Calculated properties

compound & space group & functional & remark & result \\
\hline
B-α cesium tin iodide & - & PET-MAD-S 1.6+D3(BJ) (machine-learned potential) & - & bulk modulus K 16 GPa \\
Hg2SeTe & R3m & DFT (PBEsol) & doubtful & isotropic shear modulus μ (Hill approximation) 13.02 GPa; Young's modulus (Voigt–Reuss–Hill average) 35.68 GPa; elastic constant C$_{11}$ 67.27 GPa; elastic constant C$_{12}$ 36.68 GPa; elastic constant C$_{13}$ 32.38 GPa; elastic constant C$_{33}$ 74.47 GPa \\